With GGA-PBEsol, we obtain for rhombohedral GaAlO3 (No. 161) (+2.4% uniaxial deformation along [0001], cell otherwise fixed) a hole mass (harmonic mean over directions) of 1.436 m_e, an energy relative to the unstrained cell of 5.936 meV/atom and a uniaxial stress, positive in tension of 9.090 GPa. With GGA-PBE, we obtain for monoclinic LaLuSe3 (No. 11) a hole mass (harmonic mean over directions) of 0.651 m_e.